Simulation summary

r²SCAN on r²SCAN+rVV10 geometries gives a C atom (bonded to 3 H and Al; one of 2 alike) of intact adsorbed AlMe2Cl on amorphous SiO$_{2}$ surface with Si-CH$_{3}$ species at an areal density of 4.1 nm⁻² (coverage 0.69 × 10¹⁴ cm⁻²) (remark: one small patch, and a learned potential made the glass) an initial-state Bader charge of C (no core hole) of -0.69 e, a Bader charge of C with the core hole (hole charge included) of -1.34 e and an adsorbate Bader electron gain in the core-hole state (overstates charge transfer) of 0.06.
DFT-r2SCAN predicts that an In atom (bonded to 5 O at 2.08 to 2.20 Å) in amorphous InGaZnO4 of low density (4.75 g/cm³) (defect-free, quenched sample 8) (remark: such values missed their lab check, which had only other elements; a learned potential made the glass; the sign means little, as η is near 1) has a ¹¹⁵In nuclear quadrupole coupling constant (C_Q) of 127 MHz and an electric field gradient asymmetry parameter of 0.99.
optB88-vdW//rev-vdW-DF2 gives the reaction H2* + Cl* → HCl* + H* on Rh(111) (remark: not checked against measurements) an energy of reaction with all species adsorbed separately of 0.90 eV.
optB88-vdW//rev-vdW-DF2 predicts that CHNH(ads) → CH(ads) + NH(ads) on Mo(111) (remark: not checked against measurements) has an energy of reaction with all species adsorbed separately of -0.88 eV.
optB88-vdW//rev-vdW-DF2 predicts that NH3 adsorbed on Ru(0001) precovered with 5.9 O per nm² (1.02 nm² cell) (remark: the same calculation in rev-vdW-DF2 missed its lab check on clean surfaces) has an E$_{ads}$ (negative if bound) of -1.56 eV and a change in E$_{ads}$ with respect to the pristine surface (positive = less strongly bound) of -0.39 eV.
RPBE//rev-vdW-DF2 gives the reaction NH3* → NH2* + H* on Ni-terminated δ-Ni2Si(100) (axes b < a < c) an E$_{TS}$ − E$_{IS}$, with the adsorbed reactant as initial state of 1.66 eV and an apparent activation energy relative to the gas-phase reactant of 0.83 eV.
ωB97X-D3(BJ) predicts that gaseous MoBr2 (name: molybdenum dibromide) has a net atomic charge of molybdenum in the Hirshfeld scheme of 0.45 e, a Hirshfeld net atomic charge on each bromine of -0.23 e, a Hirshfeld ρ$_{s}$(Mo) of 3.75 and a Hirshfeld atomic spin population of each Br of 0.12.
a collision-limit estimate on r²SCAN-D4//PBE0-D3(BJ) predicts that the gas-phase reaction Ni(guan)2 → Ni(guan) + guan (guan: N,N'-diisopropyl-2-dimethylamidoguanidinato) (remark: not checked against measurements; a ground state's spin is unsure) has a log10(k∞,max/s⁻¹) at 200 °C of -17.7, a log10(k∞,max/s⁻¹) at 300 °C of -10.7 and a log10(k∞,max/s⁻¹) at 400 °C of -5.8.
HSE06 on r²SCAN+rVV10 geometries gives a 180° domain wall on the (010) plane of Pca2_1 HfO$_{2}$ (under -1% biaxial strain in the plane perpendicular to the polar axis, tetragonal pattern retained, polar layers displaced by ½ unit cell) (remark: not checked against measurements) a computed E$_{g}$ (of a single domain, on the supercell's k-mesh) of 6.13 eV, a computed E$_{g}$ (with the walls, on the supercell's k-mesh) of 6.05 eV, a ΔE$_{v}$ (relative to single domain) of 0.08 eV and a conduction band edge energy referenced to the single-domain conduction band edge of 0.00 eV.
RPBE on rescaled rev-vdW-DF2 geometries predicts that Mo in place of one Zr atom 4.3 Å below the Si-terminated ZrSi2(021) surface (axes c < a < b) (remark: the same calculation in rev-vdW-DF2 missed its lab check on pure metals) has a ΔE$_{sub}$ (Mo from Mo(s), Zr to Zr(s)) of 1.74 eV and a segregation energy relative to the equivalent site 4.6 Å below the surface (negative if this site is favored) of -0.02 eV.
r²SCAN+rVV10 gives tricarbonyl(1,3-cyclohexadiene)ruthenium adsorbed on hydroxylated α-Al2O3(0001), with 15.3 bridging OH per nm² (intact molecule, surface coverage 0.73 nm^-2) (remark: not checked against measurements) an adsorption energy E$_{ads}$ (negative = exothermic) of -0.78 eV.
PBE0-D3(BJ)/SMD//B3LYP-D4 gives the aqueous reaction H2O + [BF3(OH)]⁻ → HF + [BF2(OH)2]⁻ (undissociated molecules at 1 mol/L in pure water, no explicit solvent) (remark: ωB97M-V favors borates' fluorination far too much, to judge by measurements; the continuum hydrates HF too weakly) a free-energy change ΔG from reactants to products at 25 °C of 51.0 kJ/mol.
r²SCAN on HSE06 geometries predicts that Si on N's site next to interstitial H in beta-Si3N4 (P63/m) (charge +1, spin 1/2, on the N site with 3 Si at a mean 1.74 Å, about Cs symmetry, nucleus: Si with 3 N at 1.72 to 1.75 Å and 1 Si at 2.19 Å, 2.19 Å from the atom with the most spin, mean of 2 alike) (remark: this charge is never the stable one; the isotropic part lacks core polarization) has an A$_{iso}$(²⁹Si) of -23.0 MHz and an anisotropic ²⁹Si hyperfine constant b (A∥ = a + 2b) of -4.24 MHz.
r²SCAN molecular dynamics predicts that the recoil ejection of Br from the surface of bromine-modified silicon (100) (starting surface: clean, p(2×2) asymmetric dimers, amount added: 6.8 atoms/nm²) (outermost Br atom with 1 Br-Si bond to the surface, 4.868 eV recoil along the outward surface normal, 1.18 nm² cell, 0 K, single trajectory) has a restoring force on Br at 16.15 fs of 2.32 eV/Å, a restoring force on Br at 34.85 fs of 2.22 eV/Å, a restoring force on Br at 53.53 fs of 1.98 eV/Å, a restoring force on Br at 81.35 fs of 1.40 eV/Å and a restoring force on Br at 121.1 fs of 0.35 eV/Å.
HSE06+rVV10 on r²SCAN+rVV10 geometries gives single iron atom on free-standing graphene with a four-atom vacancy centred on one C with its three neighbours, its 6 edge atoms each bonded to one H (remark: not checked against measurements) a ΔE‡ for passage through the sheet, relative to the landing site of 1.56 eV.
B2GP-PLYP-D3(BJ)//ωB97X-D3(BJ) predicts that the gas-phase dissociative ionization e⁻ + AlCl3(PMe3) → AlCl2(PMe3)⁺ + Cl + 2 e⁻ (remark: not checked against measurements) has a minimum energy thermochemically required for the reaction at 0 K of 10.86 eV.